formula & symmetry & system & theory & remark & result \\
\hline
gaseous HfHCl2 & - & name: dichlorohydridohafnium & PBE0-D3(BJ)//ωB97X-D3(BJ) & not checked against measurements & vertical IP 8.02 eV; adiabatic ionization potential 7.55 eV; EA_v 0.92 eV; adiabatic electron affinity (AEA) 1.01 eV; negative-ion vertical detachment energy 1.12 eV \\
bare W(110) & - & reaction SiMe2(C2H4CF3)(NMe2) → C7H15F3NSi* + H* (by C-H scission; SiMe2(C2H4CF3)(NMe2) = (dimethylamino)dimethyl(3,3,3-trifluoropropyl)silane), 1.13 nm² cell & RPBE//r²SCAN+rVV10 & r2SCAN+rVV10 missed its lab check on barriers & ΔE‡ (from the adsorbed state) 0.54 eV; ΔE‡ relative to the separated reactants 1.28 eV \\
NH$_3$* on the N-terminated ε-TaN(10$\bar{1}$1) surface & - & - & RPBE//rev-vdW-DF2 & the same calculation in rev-vdW-DF2 missed its lab check & ΔE$_{ads}$ (negative for stable adsorption) -1.22 eV \\
CH$_3$OH(ads) → CH$_3$O(ads) + H(ads) on the Ir(211) surface & - & - & harmonic transition-state theory on r²SCAN+rVV10//rev-vdW-DF2 & the same calculation in rev-vdW-DF2 missed its lab check on barriers & log10 of the forward rate constant in s⁻¹ at 200 °C 7.7; log10 of the forward rate constant in s⁻¹ at 300 °C 8.6; log10 of the forward rate constant in s⁻¹ at 400 °C 9.2; log10 of the reverse reaction rate per site in s⁻¹ at unit coverages and 300 °C 0.5; reactive sticking coefficient at 300 °C (log10) 0.0 \\
thermal IrSi ALD on IrSi(011) (Si termination, b < a < c) with IrCl(CO)$_3$ precursor followed by Si$_2$H$_6$ co-reactant & - & doses: 10 Pa for 2 s then 100 Pa for 10 s, with 5 s purges & a mean-field microkinetic model on r²SCAN+rVV10//rev-vdW-DF2 (worse than guessing on published processes) & this model missed its lab check; growth from the precursor alone may be false; the model has no sink for the precursor's carbon, so any that stays limits growth; some by-products' volatility is assumed; no growth of IrSi, with solid SiC favoured; that may be false, as this functional puts deposition too far uphill; not yet steady & net Ir gain per ALD cycle at a substrate temperature of 100 °C 0.00 atoms/nm²; net Si gain per ALD cycle at a substrate temperature of 100 °C 0.00 atoms/nm²; net Ir gain per ALD cycle at a substrate temperature of 200 °C 0.00 atoms/nm²; net Si gain per ALD cycle at a substrate temperature of 200 °C 0.00 atoms/nm² \\
bulk MgCl2 & R-3m & etch reaction MgCl2(s) + PMe3(g) → MgCl2(PMe3)(g) & rev-vdW-DF2//r²SCAN+rVV10 & only r2SCAN+rVV10 has a lab check's verdict & energy of the overall reaction per atom removed 1.36 eV \\
CH$_3$CC surface species on a TaSi$_2$(10$\bar{1}$2) slab with silicon termination & - & - & RPBE//rev-vdW-DF2 & the same calculation in rev-vdW-DF2 missed its lab check & reaction energy of formation from gaseous CH$_4$ and gaseous H$_2$ 3.60 eV \\
[Mn(H$_2$O)$_6$]³⁺(aq) + NH$_3$(aq) ⇌ [Mn(NH$_3$)(H$_2$O)$_5$]³⁺(aq) + H$_2$O & - & - & LC-ωPBE-D3(BJ)/SMD//B3LYP-D4 with no outer waters & the same calculation in ωB97M-V/SMD missed its lab check; the method's mean absolute error on like measurements is 8.8 log units & log10 of the association constant at 25 °C 12.1 \\
gas-phase DEA reaction SOBr + e⁻ → SBr + O⁻ & - & - & PBE0-D3(BJ)//ωB97X-D3(BJ) & not checked against measurements & thermochemical threshold E$_{th}$(0 K) 3.31 eV \\
TiO$_2$ in the rutile structure with Ge occupying 1 of the Ti sites in 8 formula units & - & stress-free, space group C2/m, the ideal rutile cell's axes a ≤ b & PBEsol on r²SCAN+rVV10 geometries & not checked against measurements & site-averaged aa component of the O Born effective charge tensor -2.95 e; average Born effective charge of O along the b axis -2.95 e; mean Born effective charge Z*$_{cc}$ of O -3.56 e \\
interstitial H near the interface of SiO2 on Si(001) (model 3) & - & 8.3 Å into the Si from interface 1, bonded to 2 Si at charge +1, bonded to 1 Si at charge -1, Fermi level at the VBM of Si, against H2 molecules & HSE06 hybrid DFT & one site in one model; not checked against measurements & formation energy of the defect with charge q = +1 0.88 eV; formation energy of the defect with charge q = 0 1.75 eV; formation energy of the defect with charge q = -1 2.40 eV \\
ZB GaAs & - & hydrogen at an interstitial site, charge -1, atom: Ga with 1 H at 1.66 Å and 4 As at 2.44 to 2.91 Å, 1.7 Å from the defect & r2SCAN meta-GGA & - & ground-state Bader charge of Ga 0.76 e; Δq$_{Bader}$(Ga) relative to the pristine bulk 0.09 e \\
gaseous SnBr & - & name: tin monobromide & binary-encounter-Bethe (BEB) theory on Hartree-Fock orbitals with an ωB97M-V threshold & not checked against measurements & total electron-impact ionization cross section at 8 eV 0.225 Å²; total electron-impact ionization cross section at 10 eV 0.749 Å²; total electron-impact ionization cross section at 12 eV 1.63 Å²; total electron-impact ionization cross section at 15 eV 3.39 Å²; total electron-impact ionization cross section at 20 eV 5.71 Å²; total electron-impact ionization cross section at 30 eV 8.03 Å² \\
gaseous NiCp(allyl) & - & name: (allyl)(cyclopentadienyl)nickel & r²SCAN-D4//ωB97X-D3(BJ) & not checked against measurements; the double hybrid and the other functionals disagree & vertical IP 6.80 eV; negative-ion vertical detachment energy 0.82 eV \\
rhombohedral YOF & R-3m & Ta on Y's site & HSE06 hybrid DFT & - & closest tantalum–oxygen distance, charge state +2 1.89 Å; Δr(Ta) from the lattice site, q = +2 0.21 Å; closest tantalum–oxygen distance, charge state +1 1.96 Å; Δr(Ta) from the lattice site, q = +1 0.18 Å; closest tantalum–oxygen distance, charge state 0 2.16 Å; Δr(Ta) from the lattice site, q = 0 0.05 Å \\
reaction MoO(PhEt)* → Mo(PhEt)* + O* on Mo(111) & - & PhEt: ethylbenzene & optB88-vdW//rev-vdW-DF2 & this method puts whole depositions too far uphill & Δ$_r$E for separately adsorbed species -0.10 eV \\